Computed values

| crystal | space group | system | theory | remark | formation energy [eV] |
|---|---|---|---|---|---|
| In<sub>8</sub>Co | P31m | neutral In-site vacancy (V<sub>In</sub>) (next to 1 Co and 8 In), in the indium-rich limit, using a cell of 27 atoms | HSE06 | doubtful: it includes the strain energy of another functional's geometry | 0.67 |
| TiZr<sub>2</sub>NaF<sub>11</sub> | C2/m | neutral F-site vacancy (V<sub>F</sub>) (site 2 of 5), 30-atom cell, μ<sub>i</sub> = μ<sub>i</sub>(pure element) | HSE06 | doubtful: it includes the strain energy of another functional's geometry | 6.09 |
| AlPt<sub>3</sub>Sc<sub>2</sub> | R-3m | neutral antisite Al on the Pt sublattice (Al<sub>Pt</sub>), 24-atom cell, μ<sub>i</sub> = μ<sub>i</sub>(pure element) | HSE06 | doubtful: it includes the strain energy of another functional's geometry | 0.79 |
| Cu4GaP10 | R3m | neutral Cu vacancy (4-fold site), 30-atom cell, from the pure elements | PBEsol | - | 1.86 |
| Zr2MoSi6 | C222 | neutral Si vacancy (next to 3 Mo, 5 Si and 2 Zr), 36-atom cell, from the pure elements | HSE06 | doubtful: it includes the strain energy of another functional's geometry | 2.56 |
| In<sub>8</sub>Mg<sub>3</sub>Ca<sub>3</sub> | C2/m | neutral O interstitial defect (O<sub>i</sub>), 28-atom cell, μ<sub>i</sub> = μ<sub>i</sub>(pure element) | HSE06 | doubtful: it includes the strain energy of another functional's geometry | -4.51 |
| Ag<sub>7</sub>Cr | Fm-3m | neutral Ag-site vacancy (V<sub>Ag</sub>) (next to 10 Ag and 2 Cr), in the chromium-rich limit, using a cell of 32 atoms | r²SCAN+rVV10 | doubtful: it includes the strain energy of another functional's geometry | 1.29 |
| ZnCd<sub>2</sub>MgSe<sub>4</sub> | P-42m | neutral Zn-site vacancy (V<sub>Zn</sub>), 32-atom cell, μ<sub>i</sub> = μ<sub>i</sub>(pure element) | r²SCAN | - | 4.14 |
| Nb7Mo | P4/mmm | neutral Mo-on-Nb antisite (site 1 of 4), 32-atom cell, Mo-rich | HSE06 | doubtful: it includes the strain energy of another functional's geometry | -0.19 |
| Y<sub>8</sub>CP<sub>3</sub>Se<sub>3</sub> | R-3m | neutral C self-interstitial (C<sub>i</sub>), 30-atom cell, μ<sub>i</sub> = μ<sub>i</sub>(pure element) | PBEsol | - | -0.30 |
| CuAgRhY<sub>3</sub>Mg<sub>3</sub> | P3 | neutral N interstitial defect (N<sub>i</sub>), 27-atom cell, μ<sub>i</sub> = μ<sub>i</sub>(pure element) | r²SCAN | - | -2.08 |
| RbTi5Se8 | C2/m | neutral Se vacancy (site 1 of 4), 28-atom cell, from the pure elements | SevenNet-0 (machine-learned potential) | - | 2.87 |
| Y5Rh2Au | Fmmm | neutral Au-on-Y antisite (4-fold site), 32-atom cell, from the pure elements | MACE-MPA-0 (machine-learned potential) | - | -0.77 |
| MoW<sub>2</sub>TaSe<sub>8</sub> | Cm | neutral antisite Se on the W sublattice (Se<sub>W</sub>) (site 2 of 2), 24-atom cell, μ<sub>i</sub> = μ<sub>i</sub>(pure element) | r²SCAN+D3(BJ) | - | 3.86 |
| CuPd<sub>2</sub>Mg | P4/mmm | neutral Mg-site vacancy (V<sub>Mg</sub>), 32-atom cell, μ<sub>i</sub> = μ<sub>i</sub>(pure element) | PET-OMAD-S (machine-learned potential) | doubtful: it relaxed to a cell whose proportions differ from the given one's by over 8% | 2.82 |
| Ti3InN2 | P63/mmc | neutral In-on-Ti antisite (6-fold site), 48-atom cell, from the pure elements | PBEsol | - | 6.88 |
| VHf<sub>5</sub>C<sub>2</sub>N<sub>4</sub> | P3m1 | neutral antisite Hf on the vanadium sublattice (Hf<sub>V</sub>), 48-atom cell, μ<sub>i</sub> = μ<sub>i</sub>(pure element) | r²SCAN+D3(BJ)-ATM | doubtful: it includes the strain energy of another functional's geometry | -1.72 |
| Ni<sub>5</sub>FeB<sub>6</sub> | Amm2 | neutral B-site vacancy (V<sub>B</sub>) (site 2 of 4), 36-atom cell, μ<sub>i</sub> = μ<sub>i</sub>(pure element) | r²SCAN+rVV10 | doubtful: it includes the strain energy of another functional's geometry | 0.35 |
| Ti3Ir2NiAl3 | P-62m | neutral Ti vacancy, 27-atom cell, from the pure elements | r²SCAN | - | 3.51 |
| MoO<sub>3</sub> | P1 | neutral O-site vacancy (V<sub>O</sub>) (site 3 of 12), in the molybdenum-rich limit, using a cell of 32 atoms | PET-OMAD-S (machine-learned potential) | - | 0.57 |
| In<sub>5</sub>PAsSb<sub>3</sub> | Imm2 | neutral Sb-site vacancy (V<sub>Sb</sub>) (site 1 of 3), 30-atom cell, μ<sub>i</sub> = μ<sub>i</sub>(pure element) | LDA | doubtful: it includes the strain energy of another functional's geometry | 2.55 |
| GaNb<sub>4</sub>C<sub>2</sub> | R-3m | neutral Nb-site vacancy (V<sub>Nb</sub>) (site 2 of 2), 28-atom cell, μ<sub>i</sub> = μ<sub>i</sub>(pure element) | MACE-MPA-0 (machine-learned potential) | - | 3.41 |
| Zr<sub>6</sub>HfSc | Amm2 | neutral Sc self-interstitial (Sc<sub>i</sub>), 32-atom cell, μ<sub>i</sub> = μ<sub>i</sub>(pure element) | r²SCAN+SOC | doubtful: it includes the strain energy of another functional's geometry | 2.93 |
| Ca<sub>8</sub>Sr<sub>3</sub>Ba<sub>3</sub> | P-1 | neutral Sr-site vacancy (V<sub>Sr</sub>) (next to 4 Ba, 6 Ca and 2 Sr), 28-atom cell, μ<sub>i</sub> = μ<sub>i</sub>(pure element) | r²SCAN+SOC | doubtful: it includes the strain energy of another functional's geometry | 0.86 |